{"formula": "α-cristobalite SiO2(101) with 4.9 single silanols per nm²", "case": "reaction O-Si(nPr)(OMe)2* + H2O → O-Si(nPr)(OH)(OMe)* + MeOH (co-reactant's ligand exchange; following O-H* + Si(nPr)(OMe)3 → O-Si(nPr)(OMe)2* + MeOH; the grafted Si is bonded to one O of the surface), 1.63 nm² cell", "xc": "r2SCAN+rVV10", "remark": "this method missed its lab check on barriers; a higher saddle may lie on the way", "Ea from the adsorbed state [eV]": 1.30, "saddle-point energy relative to the separated reactants [eV]": 0.55, "energy barrier of the reverse surface reaction, from adsorbed products [eV]": 1.06}
{"formula": "Ge-terminated Si(001)-(2×1), clean apart from the reaction site, with Ge as the top atomic layer", "case": "reaction SiHCl* → SiH* + Cl* (decomposition of an adsorbed fragment; the group's Cl moves to a surface Ge atom that is three or more bonds from its site) bridging neighbouring atoms of two dimers in one row (Ge and Ge), in-plane supercell area 2.36 nm²", "xc": "r2SCAN+rVV10", "remark": "this method missed its lab check on barriers; a state with two lone dangling bonds may have a lower, spin-polarized form", "activation energy from the start of the reaction path [eV]": 1.02, "Ea,rev [eV]": 0.77}
{"formula": "Si(111) with chlorine termination", "case": "reaction SiH3(g) + Cl* → SiH3Cl(g) (abstraction by a radical) at a surface Si atom, A_cell = 1.15 nm²", "xc": "HSE06-D3(BJ)//r2SCAN+rVV10 with a ωB97M-V cluster correction", "remark": "r2SCAN+rVV10 missed its lab check on barriers; a barrierless path may exist", "activation energy Ea measured from the adsorbed state [eV]": 0.28, "relative energy of the TS (separated reactants = 0) [eV]": 0.12, "reverse energy barrier from the product state before desorption [eV]": 1.03, "effective activation barrier E_eff (maximum height of any state above any preceding state, desorption included) [eV]": 0.34}
{"formula": "non-crystalline Si3N4 with 4.3 surface NH2 and 4.3 surface NH per square nanometer", "case": "reaction CoCp(CO)2 → Co(C5H5)(CO)* + CO (CoCp(CO)2 = dicarbonyl(cyclopentadienyl)cobalt), in-plane cell area 1.16 nm²", "xc": "rev-vdW-DF2//r2SCAN+rVV10", "remark": "r2SCAN+rVV10 missed its lab check on barriers; a spin crossing wasn't calculated; its edge-sharing tetrahedra may be unusually reactive; its electronic state is in doubt; one patch of a glass that a learned potential made; the slab has a lower form", "activation barrier relative to the adsorbed state [eV]": 1.55, "ETS − E(separated reactants) [eV]": 0.91}